Compound; Space group; System; Theory; Remark; Result
cubic Al3Sc (scandium trialuminide); Pm-3m; off-center P_Sc; r2SCAN + defect scattering theory; not checked against measurements; residual resistivity in the dilute limit 15.9 μΩ cm per at.%
third transition state in the aqueous cleavage of the Ge-Si bond of Ge(OH)3-SiH3 (a cluster model of SiGe) by water; -; "3 further explicit waters, in pure water, associative path; at this point: 2 H transfers"; B3LYP-D4/C-PCM; -; "Ge-Si distance (bond to the leaving group) 4.501 Å; magnitude of the imaginary frequency 404 cm-1"
an O vacancy near the interface of amorphous Al2O3 on amorphous InGaZnO4; -; 1.4 Å into the amorphous Al2O3 from interface 2; HISS; "one site in one model; shallow levels aren't counted; a nearby site is lower; a lower state of another sort isn't counted; a lower structure may be missing"; stable charge across the gap of amorphous InGaZnO4 2 e
reaction H2* → 2 H* on Al-terminated θ-CuAl2(001) precovered with 9.6 Cl per nm²; -; 1.46 nm² cell; RPBE//rev-vdW-DF2; "the layer has a lower arrangement that the search missed; the saddle has no imaginary mode on a rigid slab; the surface itself rearranges; may include a further rebuilding of the surface; DFT didn't follow the whole path; it binds differently on the clean surface"; energy of the transition state less that on the clean surface, both relative to the gas 0.46 eV
Se-substitutional Ga in freestanding ML GaSe; -; -; dielectric-dependent range-separated hybrid r2SCAN; such values missed their lab check; "transition level above valence band (+1/0) 1.01 eV; transition level below conduction band (+1/0) 2.72 eV; transition level relative to the vacuum level (+1/0) -5.78 eV; transition level above valence band (0/-1) 1.92 eV; transition level below conduction band (0/-1) 1.82 eV; transition level relative to the vacuum level (0/-1) -4.87 eV"
F atom transfer from adsorbed SiH3F to the Si-terminated Mo3Si(110) surface, leaving SiH3*; -; -; RPBE//rev-vdW-DF2; not checked against measurements; reaction energy (each species adsorbed separately) 0.28 eV
first intermediate in the aqueous cleavage of the Si-Si bond of Si(SiH3)F2-SiH3 (a cluster model of silicon) by HF2⁻; -; "3 further explicit waters, etchant at 1 mol/L, associative path; at this point: adduct"; B3LYP-D4/C-PCM; -; Si-Si distance (bond to the leaving group) 2.354 Å
ZnO with 58.3% cation-site Mg doping in the layered-hexagonal (h-BN-type) phase, layers held planar; -; stress-free, one quasi-random Mg28Zn20O48 cell; r2SCAN+rVV10; not checked against measurements; energy relative to the wurtzite phase -13.1 meV per formula unit